DFT results

single Nb atom on free-standing ML h-BN with an B-rich 5-7 tilt grain boundary (B-B bonds, misorientation 21.8°) by r²SCAN+rVV10 (remark: not checked against measurements; assumes that the spin changes freely) → barrier to pass through the sheet from where it lands (from above) 2.78 eV, barrier to pass through the sheet from where it lands (from below) 2.69 eV
single Cs atom on freestanding 1H-MoS2 monolayer with two adjacent S vacancies in the top S layer by rev-vdW-DF2 on r²SCAN+rVV10 geometries (remark: not checked against measurements) → barrier to pass through the sheet from where it lands (from above) 11.63 eV, barrier to pass through the sheet from where it lands (from below) 11.38 eV